Simulation summary

formula	space group	case	method	result
sulfur diiodide	No. 136	-	MACE-MPA-0+D3(BJ) (machine-learned potential)	elastic stiffness c11 0.11 GPa; elastic stiffness c12 14.08 GPa; elastic stiffness c13 0.73 GPa; elastic stiffness c33 55.84 GPa; elastic stiffness c44 1.51 GPa
Na₂Mn₂AsSb	No. 99	uniaxial [110] strain of +2.4%	DFT-PBE	highest spin moment of any atom 3.415 Bohr magnetons
Ti₂NbVS₈	No. 47	-	DFT (LDA)	cell volume per atom 18.4 A^3/atom
TiTaTe4	P-3m1	-	PBE+D3(BJ)	theoretical bandgap 0.00 eV